DFT results

We ran r2SCAN+rVV10//rev-vdW-DF2 on the reaction N2H4* → NH2NH* + H* on Ir(111) precovered with 7.8 CO per nm² (1.03 nm² cell) (remark: the same calculation in rev-vdW-DF2 missed its lab check on clean surfaces' barriers; the layer rearranges into a higher form than its reference, and a lower one may exist; any barrier to entering the layer is left out) and found that its apparent activation barrier, referenced to the gas-phase reactant is -0.88 eV.
When the reaction HCHO* → HCO* + H* on Mo(110) precovered with 1.7 C6H6 per nm² (1.75 nm² cell) is calculated with optB88-vdW//rev-vdW-DF2 (remark: the same calculation in rev-vdW-DF2 missed its lab check on clean surfaces' barriers; any barrier to entering the layer is left out), the apparent activation barrier, referenced to the gas-phase reactant is -1.93 eV.
When the reaction Ru(hfac)2(CO)2* → Ru(hfac)2(CO)* + CO* on Ru(0001) precovered with 12.6 Si per nm² (1.59 nm² cell, hfac: hexafluoroacetylacetonate) is calculated with r2SCAN+rVV10//rev-vdW-DF2 (remark: the same calculation in rev-vdW-DF2 missed its lab check on clean surfaces' barriers; the layer has a lower arrangement that the search missed; the surface itself rearranges; the search may have missed a lower arrangement of the layer), the apparent activation barrier, referenced to the gas-phase reactant is -0.44 eV.
We ran r2SCAN+rVV10//rev-vdW-DF2 on the reaction Cu(hfac)(cod)* → Cu(hfac)* + cod* on Al-terminated θ-CuAl2(001) precovered with 15.9 Al per nm² (1.83 nm² cell, cod: 1,5-cyclooctadiene, hfac: hexafluoroacetylacetonate) (remark: the same calculation in rev-vdW-DF2 missed its lab check on clean surfaces' barriers; the saddle has no imaginary mode on a rigid slab; the surface itself rearranges) and found that its apparent activation barrier, referenced to the gas-phase reactant is -2.53 eV.
We ran optB88-vdW//rev-vdW-DF2 on the reaction Si3H8* → SiH3SiH2SiH2* + H* on Co/Si-terminated CoSi(100) precovered with 3.2 Me-amd per nm² (1.56 nm² cell, Me-amd: N,N'-dimethylacetamidinate) (remark: the same calculation in rev-vdW-DF2 missed its lab check on clean surfaces' barriers; the layer has a lower arrangement that the search missed) and found that its apparent activation barrier, referenced to the gas-phase reactant is -0.33 eV.
We ran RPBE//rev-vdW-DF2 on the reaction NiCp2* → Ni(Cp)* + (Cp)* on Ni/Si-terminated NiSi(111) precovered with 5.2 CH3 per nm² (1.54 nm² cell) (remark: a lower path, on which other bonds change too, may exist; DFT didn't follow the whole path; the saddle is mainly another motion than the bond's breaking) and found that its apparent activation barrier, referenced to the gas-phase reactant is 3.88 eV.
We ran optB88-vdW//rev-vdW-DF2 on CH3CH(CH3)OH* → CH3CH(CH3)O* + H* on Rh(111) at an hfac precoverage of 1.3 nm⁻² (1.57 nm² cell, hfac: hexafluoroacetylacetonate) (remark: the same calculation in rev-vdW-DF2 missed its lab check on clean surfaces' barriers; the barrier may be too high, as the path starts above the reactants' lowest state; any barrier to entering the layer is left out) and found that its apparent activation barrier, referenced to the gas-phase reactant is -0.26 eV.
When the reaction Ti(N(CH3)2)3(Cp)* → Ti(N(CH3)2)3* + (Cp)* on Si-terminated C54-TiSi2(111) precovered with 7.7 CH3 per nm² (lateral cell area: 1.82 nm²) is calculated with rev-vdW-DF2 (remark: this method missed its lab check on clean surfaces' barriers; the surface itself rearranges; only an estimate, as no saddle converged), the apparent activation barrier, referenced to the gas-phase reactant is 1.52 eV.
We ran rev-vdW-DF2 on the reaction Ru(acac)3* → Ru(CH3C(O)CC(CH3)O)(acac)2* + H* on Al-terminated RuAl(100) precovered with 11.2 H per nm² (1.61 nm² cell, acac: acetylacetonate) (remark: this method missed its lab check on clean surfaces' barriers; the barrier may be far too high, as the path may not begin at the reactant's lowest pose; any barrier to entering the layer is left out) and found that its apparent activation barrier, referenced to the gas-phase reactant is -2.70 eV.
When the reaction Si3H8* → SiH3SiHSiH3* + H* on Si-terminated tetragonal WSi2(112) precovered with 9.6 CO per nm² (1.24 nm² cell) is calculated with rev-vdW-DF2 (remark: this method missed its lab check on clean surfaces' barriers; the layer has a lower arrangement that the search missed; the surface itself rearranges; counts from the reactant's rearranged layer; the top may be too high, as its layer is in a higher form than the reactant's; the search may have missed a lower arrangement of the layer; may include a further rebuilding of the surface; the layer is metastable; the top lies below the separated reactants or products), the apparent activation barrier, referenced to the gas-phase reactant is 0.95 eV and the transition-state destabilisation relative to the clean surface, both energies referenced to the gas (positive = less stable) is 1.19 eV.
We ran optB88-vdW//rev-vdW-DF2 on SiH3Cl* → SiH2Cl* + H* on O-precovered, Si-terminated Mo3Si(110) (17.0 O/nm²) (lateral cell area: 1.35 nm²) (remark: the same calculation in rev-vdW-DF2 missed its lab check on clean surfaces' barriers; the layer has a lower arrangement that the search missed; the surface itself rearranges; counts from the reactant's rearranged layer; the top may be too high, as its layer is in a higher form than the reactant's; the search may have missed a lower arrangement of the layer; may include a further rebuilding of the surface; only an estimate, as no saddle converged) and found that its apparent activation barrier, referenced to the gas-phase reactant is 3.90 eV.
When the step AlI* → Al* + I* on the Al/Co-terminated CoAl(110) surface with a P precoverage of 5.5 nm⁻² (lateral cell area: 0.91 nm²) is calculated with r2SCAN+rVV10//rev-vdW-DF2 (remark: the same calculation in rev-vdW-DF2 missed its lab check on clean surfaces' barriers; the slab's lower magnetic state isn't used), the apparent activation barrier, referenced to the gas-phase reactant is -2.26 eV.
When Si2Cl6* → SiCl2SiCl3* + Cl* on Si-terminated IrSi(011) (b < a < c) with 10.2 P nm⁻² preadsorbed (lateral cell area: 1.57 nm²) is calculated with RPBE//rev-vdW-DF2 (remark: the saddle has no imaginary mode on a rigid slab; DFT didn't follow the whole path), the apparent activation barrier, referenced to the gas-phase reactant is 1.60 eV.
When AlH(CH3)2(ad) → Al(CH3)2(ad) + H(ad) on Al/Ir-terminated IrAl(110) precovered with 15.6 × 10¹⁴ Ir atoms/cm² (lateral cell area: 1.02 nm²) is calculated with rev-vdW-DF2 (remark: this method missed its lab check on clean surfaces' barriers), the apparent activation barrier, referenced to the gas-phase reactant is -2.92 eV.
When Co/Si-terminated CoSi2(110): SiCl3OC(CH3)(CHC(CH3)(O))* -> SiCl2OC(CH3)(CHC(CH3)(O))* + Cl* is calculated with RPBE//rev-vdW-DF2 (remark: DFT didn't follow the whole path), the apparent activation barrier, referenced to the gas-phase reactant is 0.89 eV.
When the reaction SiH3Cl* → SiH2Cl* + H* on Si-terminated tetragonal MoSi2(112) precovered with 4.0 PF3 per nm² (1.24 nm² cell) is calculated with optB88-vdW//rev-vdW-DF2 (remark: the same calculation in rev-vdW-DF2 missed its lab check on clean surfaces' barriers; the layer has a lower arrangement that the search missed; the search may have missed a lower arrangement of the layer), the apparent activation barrier, referenced to the gas-phase reactant is -0.03 eV and the transition-state destabilisation relative to the clean surface, both energies referenced to the gas (positive = less stable) is -0.05 eV.